Simulation summary

Si–Sn bond cleavage in Si(OH)3-SnH3 (a cluster model of SiGeSn) by F⁻ in aqueous solution, 3 further explicit waters, etchant at 1 mol/L, associative path by ωB97M-V/SMD//B3LYP-D4 (remark: this method missed its lab check) -> Eel(product complex) − Eel(separated reactants) -129.9 kJ mol⁻¹
aqueous-phase Zr–O bond scission by HF + H3O⁺ in the ZrO2 model cluster ZrF3-OZr(OH)3, 3 further explicit waters, etchant at 1 mol/L, its parts already together, a path on which the metal first binds the new group by ωB97M-V/SMD//B3LYP-D4 (remark: this method missed its lab check; includes the metal's uptake of water; the metal may hold too few waters; forms with a further bridge, which can be much lower, were left out) -> Eel(product complex) − Eel(separated reactants) -241.9 kJ mol⁻¹
the aqueous cleavage of the In-O bond of In(OH)2(H2O)-OSn(OH)3 (a cluster model of an oxide of In, Ga, Zn or Sn, such as IGZO or ITO) by HF2⁻, 3 further explicit waters, etchant at 1 mol/L, a path on which the metal first binds the new group by ωB97M-V/SMD//B3LYP-D4 (remark: this method missed its lab check; includes the metal's uptake of water; the metal may hold too few waters; forms with a further bridge, which can be much lower, were left out) -> Eel(product complex) − Eel(separated reactants) -169.8 kJ mol⁻¹
the aqueous cleavage of the Si-N bond of Si(NH2)F2-N(SiH3)2 (a cluster model of silicon nitride) by H3PO4, 3 further explicit waters, etchant at 1 mol/L, associative path by ωB97M-V/SMD//B3LYP-D4 (remark: this method missed its lab check) -> Eel(product complex) − Eel(separated reactants) -123.7 kJ mol⁻¹
breaking of the Ga-As bond in a cluster model of GaAs, Ga(OH)2(H2O)-AsH2, on reaction with H2SO4 in the aqueous phase, 3 further explicit waters, etchant at 1 mol/L, its parts already together, a path on which the metal first binds the new group by ωB97M-V/SMD//B3LYP-D4 (remark: this method missed its lab check; includes the metal's uptake of water; the metal may hold too few waters) -> Eel(product complex) − Eel(separated reactants) -108.3 kJ mol⁻¹
Si–Sn bond cleavage in SiH3-SnH3 (a cluster model of SiGeSn) by OH⁻ in aqueous solution, 3 further explicit waters, etchant at 1 mol/L, associative path by ωB97M-V/SMD//B3LYP-D4 (remark: this method missed its lab check; a structure keeps a stray imaginary mode) -> Eel(product complex) − Eel(separated reactants) -103.8 kJ mol⁻¹
scission of the Si-N bond of Si(NHSiH3)2F-NHSiH3 (a Si3N4 model cluster) by H2PO4⁻ in aqueous solution, 3 further explicit waters, etchant at 1 mol/L, associative path by ωB97M-V/SMD//B3LYP-D4 (remark: this method missed its lab check) -> Eel(product complex) − Eel(separated reactants) -71.7 kJ mol⁻¹
Ge–Ge bond rupture on HF2⁻ attack in aqueous medium (germanium represented by the cluster Ge(OH)3–GeH3), 3 further explicit waters, etchant at 1 mol/L, associative path by ωB97M-V/SMD//B3LYP-D4 (remark: this method missed its lab check) -> Eel(product complex) − Eel(separated reactants) -79.4 kJ mol⁻¹
Si-N bond breaking by aqueous NH4⁺/HF2⁻ etchant in the Si nitride model cluster Si(NHSiH3)2F-NHSiH3, 3 further explicit waters, etchant at 1 mol/L, its parts already together, associative path by ωB97M-V/SMD//B3LYP-D4 (remark: this method missed its lab check) -> Eel(product complex) − Eel(separated reactants) -111.9 kJ mol⁻¹
the aqueous cleavage of the Si-O bond of Si(OSiH3)F2-OSiH3 (a cluster model of SiO2) by water (helped by F⁻), 3 further explicit waters, etchant at 1 mol/L, associative path by ωB97M-V/SMD//B3LYP-D4 (remark: this method missed its lab check) -> Eel(product complex) − Eel(separated reactants) -43.6 kJ mol⁻¹
water-induced B–N bond scission in aqueous B(OH)2-NHSiH3 (a molecular model of SiBN), 3 further explicit waters, in pure water, associative path by ωB97M-V/SMD//B3LYP-D4 (remark: this method missed its lab check) -> Eel(product complex) − Eel(separated reactants) -47.7 kJ mol⁻¹
aqueous cleavage of the Si-O bond of Si-OH at a corner of the cage Si4O6, whose other corners bear H (a cluster model of SiO2) by H3PO4, 3 further explicit waters, etchant at 1 mol/L, associative path by ωB97M-V/SMD//B3LYP-D4 (remark: this method missed its lab check) -> Eel(product complex) − Eel(separated reactants) -23.4 kJ mol⁻¹